[DD-RSH-CAM] CuF4Sr [I4/mcm, no. 140], manganese substituting for copper, 1 in 4: calculated E_LUMO − E_HOMO = 9.000 eV, total magnetic moment per cell = 8 μ_B, maximum atom-resolved spin moment = 4.495 μ_B
[SOGGA] As5Ga6Sb [Pm, no. 6], neutral arsenic vacancy (site 2 of 5), 48-atom cell: calculated E_LUMO − E_HOMO = 0.000 eV
[r²SCAN] Fr2Te3 [Cc, no. 9], bismuth substituting for tellurium (5-fold site), 1 in 18 (remark: doubtful: a missing or small moment may come from starting with too little spin, or none): calculated E_LUMO − E_HOMO = 0.000 eV
[vdW-DF-cx] Pb2Sn8Se5Te5 [P1], neutral Pb vacancy (next to 5 Se and 1 Te), 40-atom cell: calculated E_LUMO − E_HOMO = 0.000 eV
[HSE06] CaH2O5SiZn [Cc, no. 9], nitrogen substituting for oxygen (site 5 of 5), 1 in 20: calculated E_LUMO − E_HOMO = 2.653 eV, total magnetic moment per cell = 1 μ_B, maximum atom-resolved spin moment = 0.596 μ_B
[HSE06] Ca3SiO [Imma], C substituting for O, 1 in 6 (remark: doubtful: the moment doesn't fit the electron count, so bands are partly filled on this k-mesh): calculated E_LUMO − E_HOMO = 0.000 eV, total magnetic moment per cell = 0.773 μ_B, maximum atom-resolved spin moment = 0.316 μ_B
[LC-ωPBE] BaPbZr2O6 [Cm], neutral O vacancy (site 3 of 4), 30-atom cell: calculated E_LUMO − E_HOMO = 6.408 eV
[r²SCAN] CdSe2Te2Zn3 [Amm2, no. 38], bismuth substituting for tellurium (next to 2 Cd and 2 Zn), 1 in 8: calculated E_LUMO − E_HOMO = 0.167 eV
[B1WC] ilmenite-type CaO3Sn, hafnium substituting for calcium, 1 in 6: calculated E_LUMO − E_HOMO = 1.516 eV
[HSE06] Ga2BAs3 [I-4m2], neutral Ga vacancy, 54-atom cell (remark: doubtful: a missing or small moment may come from starting with too little spin, or none): calculated E_LUMO − E_HOMO = 0.000 eV
[HSE06] FeCuBi2O6 [R3], neutral Bi vacancy (site 2 of 2), 40-atom cell (remark: not the ground state; doubtful): calculated E_LUMO − E_HOMO = 0.000 eV, total magnetic moment per cell = 11 μ_B, maximum atom-resolved spin moment = 3.512 μ_B
[r²SCAN] Mg6O8VZn [P4/mmm, no. 123]: calculated E_LUMO − E_HOMO = 0.405 eV
[AM05] Hg2Se3Zn [P3m1, no. 156], neutral mercury vacancy (site 1 of 2), 24-atom cell (remark: doubtful: the moment doesn't fit the electron count, so bands are partly filled on this k-mesh): calculated E_LUMO − E_HOMO = 0.000 eV
[HSE06] In8P5As3 [P3m1], neutral In-on-P antisite (site 1 of 5), 48-atom cell (remark: doubtful: the moment doesn't fit the electron count, so bands are partly filled on this k-mesh): calculated E_LUMO − E_HOMO = 0.000 eV, total magnetic moment per cell = 1 μ_B, maximum atom-resolved spin moment = 0.134 μ_B
[LDA] Cd3Hg2Te5 [Cm], S substituting for Te (next to 4 Cd), 1 in 15: calculated E_LUMO − E_HOMO = 0.000 eV
[HSE06] rock-salt SnTe, sodium substituting for tin, 1 in 16: calculated E_LUMO − E_HOMO = 0.000 eV
[HSE06] AlAs2Ga7P6 [Cmm2, no. 35], tin substituting for arsenic, 1 in 4: calculated E_LUMO − E_HOMO = 0.000 eV
[HISS] Ga2In5P3Sb4 [Cm, no. 8]: calculated E_LUMO − E_HOMO = 0.000 eV
[PBEsol] HgMgS2 [Cm, no. 8], gold substituting for magnesium (site 2 of 2), 1 in 8: calculated E_LUMO − E_HOMO = 0.000 eV
[LDA] Ag2GeHgS2Se2 [C2, no. 5], gold substituting for mercury, 1 in 4: calculated E_LUMO − E_HOMO = 0.000 eV
[rVV10] I6VZr [P-31m, no. 162], bromine substituting for iodine, 1 in 18 (remark: not the ground state): calculated E_LUMO − E_HOMO = 0.157 eV
[PBEsol] MnBi2GeS6 [R3], neutral Mn-on-Bi antisite (site 2 of 2), 30-atom cell (remark: not the ground state): calculated E_LUMO − E_HOMO = 0.000 eV
[HSE06] anatase (O2Ti), gold substituting for titanium, 1 in 10: calculated E_LUMO − E_HOMO = 1.738 eV, total magnetic moment per cell = 1 μ_B, maximum atom-resolved spin moment = 0.425 μ_B
[r²SCAN] Cu2ZnGeTe4 [I-4], Sn substituting for Te, 1 in 16: calculated E_LUMO − E_HOMO = 0.000 eV
[HSE06] InN7Sc6 [I4/mmm, no. 139], carbon substituting for nitrogen (site 3 of 4), 7.14% C (remark: doubtful: the cell isn't fully relaxed): calculated E_LUMO − E_HOMO = 0.000 eV
[r²SCAN-L] 1T-S2Ti: calculated E_LUMO − E_HOMO = 0.100 eV
[HISS] BeCN2 [I-42d], Sb substituting for Be, 1 in 12: calculated E_LUMO − E_HOMO = 2.295 eV, total magnetic moment per cell = 1 μ_B, maximum atom-resolved spin moment = 0.298 μ_B
[r²SCAN+rVV10] B20 CoSi [P213], Cu substituting for Si, 1 in 16 (remark: doubtful: the moment doesn't fit the electron count, so bands are partly filled on this k-mesh): calculated E_LUMO − E_HOMO = 0.000 eV
[r²SCAN] Pb7S4Se3 [P1], As substituting for Se (site 2 of 3), 1 in 6: calculated E_LUMO − E_HOMO = 0.000 eV
[TM] zinc-blende PoZn, gold substituting for zinc, 1 in 16: calculated E_LUMO − E_HOMO = 0.000 eV
[SOGGA] Nb5P6Ta [C2, no. 5], neutral phosphorus vacancy (site 2 of 4), 36-atom cell: calculated E_LUMO − E_HOMO = 0.000 eV
[HSE12] FeNbO6Sr2 [P21/c, no. 14], neutral strontium vacancy, 40-atom cell (remark: not the ground state): calculated E_LUMO − E_HOMO = 0.000 eV